First-principles data

Crystal & Space group & Case & observed & Functional & Result \\
\hline
Hf₂Mn & No. 227 & neutral vacant Hf site (Va_{Hf}) (6-fold site), supercell size: 24 atoms, chemical potential limit: Hf-rich & - & PBEsol & formation energy 3.07 eV \\
CuPt-ordered In₀.₅Ga₀.₅Sb(11-20) slab & - & film thickness 11.2 Å & bulk In0.5Ga0.5Sb (alloy, F-43m): band gap 0.34 eV & PBEsol & calculated bandgap 0.48 eV \\
ordered Sn₀.₂Ge₀.₈Se₀.₂Te₀.₈ & No. 160 & - & - & PBEsol & calculated bandgap 0.41 eV \\
HfZr3O8 & P-4m2 & neutral O vacancy (site 3 of 4), 48-atom cell, from the pure elements & - & PBE & formation energy 6.08 eV \\
ZrO2 & P42/nmc & (100) surface, 9.1 Å film & ZrO2 (tetragonal, P42/nmc): mean surface energy 0.9 J/m² (powder, nanostructure, surface enthalpy, nanocrystalline, area from XRD crystallite size, oxide melt solution calorimetry) & PET-OMat-S (machine-learned potential) & E_surf 1.36 J m-2 \\
molybdenum ditelluride (MoTe₂) & - & substitutional Bi impurity at the Mo site (Bi_{Mo}) in a sheet, x_Bi = 25% & - & LDA & density of states N(E) averaged over approximately E_F ± 0.4 eV 0.439 states/eV per atom \\
ordered Hf₀.₅Zr₀.₅O₂ & No. 12 & - & - & PBE & unit-cell edge length a 11.95 Å; lattice parameter b 3.603 Å; c 6.241 Å; ρ_calc 8.377 g cm⁻³; β angle of the conventional unit cell 100.0 degrees \\
zircon-type yttrium arsenate(1 1 0) slab & - & film thickness 5.0 Å & - & r2SCAN & E_surf 0.98 J m-2 \\